DFT results

- TiCl4 on H-terminated Si0.5Ge0.5(100)-(2×1), with one H per dimer atom, non-dissociative adsorption, θ = 0.82 nm⁻²: r²SCAN+rVV10 (remark: not checked against measurements; one random arrangement of the alloy) electronic adsorption energy ΔE_ads, exothermic negative -0.40 eV
- Ti(NMe2)4 adsorbed on bare Ni(111), non-dissociative adsorption, θ = 1.20 nm⁻²: rev-vdW-DF2 (remark: the same calculation in r2SCAN+rVV10 missed its lab check) electronic adsorption energy ΔE_ads, exothermic negative -2.05 eV